Computed values

Crystal	Space group	Case	Method	Remark	Result
tetragonal (P42/nmc) Hf0.5Zr0.5O2 with Sr on 3.12% of the cation sites and compensating vacancies on 1.56% of the O sites	-	clamped to the polar phase's (001) plane at -3% biaxial strain, in its own lowest orientation, one quasi-random Zr16Hf15SrO63 cell	r2SCAN+rVV10	not checked against measurements	min(apc, bpc, cpc) 4.895 Å; intermediate edge length of the pseudocubic cell 5.104 Å; longest edge of the pseudocubic cell 5.244 Å
β-Si3N4(0001) with 6.0 NH2 and 6.0 NH per nm²	-	band of the C-O stretch of CO bonded to Mo (the lower in wavenumber of 2 such; 4 modes per cell) at the reacting site after the step Mo(CO)6 → Mo(CO)5* + CO, 1.5 nm² cell	GGA-PBEsol	the product may have lower forms	mean length of the bonds involved in the stretch 1.160 Å
amorphous sp² network of BN	-	one HF molecule, in the ring of 9 B and 9 N forming one cell's limiting constriction, whose centre lies 2.15 Å from the nearest atom of the undistorted network, shortest contact 1.45 Å for H···N	r2SCAN+rVV10	not checked against measurements; the glass is a bond-switching model; for the intact gas, which may also react with the glass	gas permeation barrier, taken as the maximum insertion energy along the easiest path through the glass with respect to the free gas 0.06 eV; ETS − E_min for diffusion (TS: highest point of the easiest path through the glass, min: lowest-energy site) 0.72 eV; zero-point energy (ZPE) correction to the energy barrier for permeation 0.07 eV
amorphous indium gallium zinc oxide with an atomic ratio of In:Ga:Zn = 2:1:1	-	O atom (bonded to 1 In, 1 Ga and 1 Zn; 3.30 Å from the defect) at an O vacancy (charge +2; the missing O was bonded to 1 In, 1 Ga and 2 Zn; nearest metals Zn at 1.9 Å, In at 2.4 Å, Zn at 2.8 Å, Ga at 2.8 Å and Ga at 3.6 Å)	r²SCAN	such values missed their lab check; a learned potential made the glass; includes a lasting rearrangement of the glass	¹⁷O quadrupolar coupling constant C_Q 5.68 MHz; electric-field-gradient (EFG) asymmetry η 0.44
low-density amorphous InGaZnO4 (4.75 g/cm³)	-	O atom (bonded to 3 Ga and 1 Zn at 1.81 to 2.21 Å), defect-free, melt-quenched sample 7	r²SCAN	such values missed their lab check; a learned potential made the glass	¹⁷O quadrupolar coupling constant C_Q -2.98 MHz; electric-field-gradient (EFG) asymmetry η 0.88
bare Cu(111)	-	C atom (bonded to H, C and S; one of 2 alike) of intact adsorbed thiophene, coverage 1.14 per nm²	PBEsol ΔSCF on r2SCAN+rVV10 geometries	not checked against measurements	core-level C 1s binding-energy shift (relative to C bonded to H, C and S in gaseous thiophene, after adding the adsorbate-free surface's work function) -1.09 eV
gas-phase reaction SiH3(OMe) → SiH2 + MeOH	-	-	CCSD(T)//PBE0-D3(BJ)	not checked against measurements	single-step enthalpy barrier at 298 K 320.1 kJ/mol
the gas-phase reaction Y(iPr-fmd)3 → Y(iPr-fmd)2 + iPr-fmd	-	iPr-fmd: N,N'-diisopropylformamidinato	a collision-limit estimate on PBE0-D3(BJ)	not checked against measurements; the functionals disagree widely	log10(k∞,max/s⁻¹) at 200 °C -31.3; log10(k∞,max/s⁻¹) at 300 °C -21.8; log10(k∞,max/s⁻¹) at 400 °C -15.1
gas-phase reaction Al(N(CH3)2)2(hfac) → Al(N(CH3)2)(hfac) + N(CH3)2	-	hfac: hexafluoroacetylacetonate	ωB97M-V//PBE0-D3(BJ)	not checked against measurements	298 K enthalpy of reaction 288.8 kJ/mol
monoclinic HfO2	P21/c	-	optB88-vdW//rev-vdW-DF2	not checked against measurements	harmonic-phonon reaction free energy for formation from solid Hf and O2 gas (200 °C, 1 bar) -3.445 eV atom⁻¹; harmonic-phonon reaction free energy for formation from solid Hf and O2 gas (300 °C, 1 bar) -3.381 eV atom⁻¹; harmonic-phonon reaction free energy for formation from solid Hf and O2 gas (400 °C, 1 bar) -3.318 eV atom⁻¹
NH3 adsorbed on bare Nb(110)	-	coverage 0.81 per nm², intact	r2SCAN+rVV10	-	shortest N(adsorbate)-Nb(surface) bond length 2.33 Å; largest Δd(N-H) on adsorption 0.004 Å
the (10-13) twin boundary in WC-type MoP	-	-	r²SCAN	-	minimum Mo–Mo separation 2.61 Å; nearest-neighbour Mo–P spacing (minimum) 2.36 Å; minimum P–P separation 2.97 Å
sinoite (Si2ON2)	-	interstitial W atom	DD-RSH-CAM	a lower state may be missing; a further charge may be stable; the carriers may be the host's own; a charge may not be stable; this method missed its lab check	q_min (lowest stable charge state) -4 e
amorphous Al2O3 with 7.2 F per nm²	-	C atom (bonded to 3 H and N; one of 6 alike) of intact adsorbed SiH(NMe2)3, coverage 0.90 per nm²	r2SCAN ΔSCF on r2SCAN+rVV10 geometries	not checked against measurements; one small patch, and a learned potential made the glass; the surface is metastable, as it has a lower form	ΔEB(C 1s) relative to gas-phase 3DMAS (C bound to 3 H and N) 0.87 eV; C 1s BE shift (initial-state only, vs. C bound to 3 H and N in (Me2N)3SiH gas) 1.67 eV; final-state (screening) part of the C 1s shift (relative to C bonded to 3 H and N in gaseous SiH(NMe2)3) -0.80 eV
N_O in amorphous In-Ga oxide (In:Ga = 3:1)	-	O site, pre-defect bonds 1.93/1.93 Å to Ga and 2.13 Å to In, EF = EC, vs. ½N2 and ½O2	HISS	a learned potential made the glass; not checked against measurements, and a related check on crystals missed; a single hole may be bound too weakly; one site in one model	formation energy at charge 0 4.59 eV
the aqueous equilibrium [Cd(H2O)7]²⁺ + C2O4²⁻ ⇌ [Cd(C2O4)(H2O)4] + 3 H2O	-	ligand, in any protonation state: oxalate	PBE0-D3(BJ)/SMD//B3LYP-D4 with 12 explicit outer waters	the same calculation in ωB97M-V/SMD missed its lab check; the method's mean absolute error on like measurements is 2.2 log units	log₁₀ K_bind (25 °C) 8.2
4H-SiC	-	C-O pair (C_i–O_i), 4H polytype, +2 charge state, C site with 4 Si neighbors at 1.88–1.90 Å	r²SCAN	-	Bader effective charge of an individual C atom at a distance of 1.0 Å from the defect center -0.72 e; Bader effective charge of an individual C atom at a distance of 1.1 Å from the defect center -0.81 e; Bader effective charge of an individual Si atom at a distance of 1.4 Å from the defect center 2.86 e; Bader effective charge of an individual C atom at a distance of 2.5 Å from the defect center -1.60 e; Si Bader charge averaged over 2 atoms located 2.5 Å from the center of the defect 2.75 e; C Bader charge averaged over 2 atoms located 2.6 Å from the center of the defect -2.74 e
bare, unpassivated (110) RuAl	-	surface Ru atom (bonded to H, 6 Al and 4 Ru, and to C and Pt of the adsorbate; 0.2 Å above the adsorbate-free surface's top heavy atom) beside reacted Pt(MeCp)Me3 (split into C8H12Pt (on Al and Ru), CH3 (on Al and Ru) and H (on Ru)), at a coverage of 1.00/nm²	RPBE ΔSCF on r2SCAN+rVV10 geometries	its lab check passed, but had no case like this; its calibration, in a metal, may not carry over; other products may be lower	Fermi-referenced Ru 3d5/2 XPS binding energy calibrated to a single measured peak 279.28 eV
bare (110) face of molybdenum	-	reaction MoCl5 → MoCl4* + Cl* at a full inhibitor layer of acetylacetone (enol) (bound by Hacac → C5H7O2* + ½ H2; 3.3 per nm²), less one molecule per cell,, A = 1.54 nm² per cell	rev-vdW-DF2//r2SCAN+rVV10	not checked against measurements	reaction energy before product desorption, relative to the separated reactants -2.59 eV
amorphous indium gallium zinc oxide with an atomic ratio of In:Ga:Zn = 5:1:6	-	O atom (bonded to 1 In and 2 Ga; 3.41 Å from the defect) at an O vacancy holding one H (charge -1; as H on metal; the missing O was bonded to 2 In and 2 Zn; nearest metals Zn at 2.0 Å, Zn at 2.1 Å, In at 2.1 Å, In at 2.3 Å and In at 3.7 Å)	r²SCAN	not checked against measurements; a learned potential made the glass; metals trap two of the electrons, and in HSE06 such forms are almost never as stable as charge +1; includes a lasting rearrangement of the glass; without the cell's charged background, about 0.2 eV higher per unit of positive charge; with the core hole its sign may differ	O 1s binding energy shift without final-state effects, relative to the O average in the defect-free film -0.06 eV; change in the atom's initial-state O 1s binding energy on introducing the defect -0.07 eV
aqueous cleavage of the B-N bond of B(OH)2-NHBH2 (a cluster model of boron nitride) by acid hydrolysis with H3O⁺	-	3 additional explicit water molecules, 1 M etchant, associative mechanism	ωB97M-V/SMD//B3LYP-D4	this method missed its lab check; in ωB97M-V/SMD it lies below a neighboring minimum, so is no barrier from that side; probably too high, as the hydronium must stay beside the bond	Gibbs free energy of TS3 (B-N bond cleavage and H transfer) relative to the separated reactants at 25 °C 70.2 kJ/mol
adsorbate-free Rh (111) facet	-	O atom (bonded to 3 Rh of the surface) of reacted RuO4 (split into O3Ru (on Rh) and O (on Rh)), at a coverage of 1.01/nm²	PBEsol ΔSCF on r2SCAN+rVV10 geometries	its lab check passed, but had no case like this; other products may be lower	Fermi-referenced O 1s XPS binding energy calibrated to a single measured peak 530.21 eV
one lithium atom on an unsupported 1T-ZrS2 monolayer with two sulfur vacancies, one on each side, at the closest possible distance	-	-	RPBE on r2SCAN+rVV10 geometries	not checked against measurements; the empty opening is metastable; assumes that the spin changes freely	out-of-plane migration barrier through the layer from the landing site 1.47 eV
P21/c ZrO2 with 6.25% of the cations replaced by Li, charge-balanced by O vacancies at 4.69% site concentration	-	zero external stress, random alloy modelled by one Zr30Li2O61 SQS	r²SCAN	-	εr^S (static, mean) 19.1; lowest principal clamped static permittivity ε^S 16.6; ε2^S (static, ε1^S ≤ ε2^S ≤ ε3^S, principal values) 20.0; largest principal low-frequency dielectric constant, clamped (fixed strain) 20.8